First-principles data

The (110) surface plane of α-Co2Si (8.8 Å film) was studied in DFT-r2SCAN, where its mean nearest-neighbor separation equals 2.287 Å, its geometric slab thickness excluding atomic radii equals 8.311 Å and its min. internuclear distance equals 2.239 Å.
Within DFT-r2SCAN, gold-site indium in AlAuCu (Ama2) (1 in 12) is found to have a cell parameter a of 4.486 Å, a length of lattice vector b of 4.694 Å, a c-axis length of 8.267 Å, an average distance from the impurity site to the 12 nearest atoms of 2.815 Å and a change in average atomic volume of 0.992 %.
ScZr8 (I4/mmm) was studied in DFT-PBEsol, where its heat of formation equals 0.0 eV atom⁻¹.
A neutral vanadium interstitial in C3NbTa3V2 (Cm) (27-atom cell) was studied in DFT-PBEsol, where its density of states N(E) averaged over approximately EF ± 0.4 eV equals 0.450 states/eV per atom.